Formula  System  Method  Remark  Result
otherwise H-terminated Si(110)  band of the antisymmetric Si-Cl stretch of Cl bonded to Si (one mode per cell) at the reacting site after the step SiHCl3(g) → SiHCl2* + Cl* (at two bonded surface atoms (bare Si and bare Si)), lateral cell size 1.3 nm²  DFT (PBEsol)  not checked against measurements; the product may have lower forms; rough, from few k-points  IR intensity per cell summed over both in-plane directions 130 km/mol
α-cristobalite SiO2(101) slab bearing 4.9 single silanols (≡Si-OH) per square nanometer of surface  band of the bend of OH bonded to two Hf (the higher in wavenumber of 2 such; one mode per cell) at the reacting site after the step Hf-O-H* + HfCl4 → Hf-O-HfCl3* + HCl (earlier: HfCl4 binds at O-H and loses Cl as HCl, then H2O replaces the grafted group's Cl with OH, releasing HCl (three times)), lateral cell size 1.6 nm²  r2SCAN+rVV10  not checked against measurements; the product may have lower forms  absolute IR intensity A per cell (E-field perpendicular to the surface) 46 km/mol
hydroxylated m-HfO2(-111) with 2.3 terminal and 2.3 bridging OH groups per nm²  band of the Hf-O stretch of OH bonded to Hf (mixed with the torsion of OH bonded to Hf; 3 modes per cell), lateral cell size 1.3 nm²  DFT (PBEsol)  not checked against measurements  absolute IR intensity A per cell (E-field perpendicular to the surface) 57 km/mol
Si3N4(0001) (β phase, clean surface)  band of the antisymmetric C-H stretch of CH3 bonded to C (6 modes per cell) at the reacting site after the step Hf(NEtMe)4 → Hf(NEtMe)3* + NEtMe*, lateral cell size 1.5 nm²  rev-vdW-DF2  not checked against measurements; the product may have lower forms  absolute IR intensity A per cell (E-field perpendicular to the surface) 15 km/mol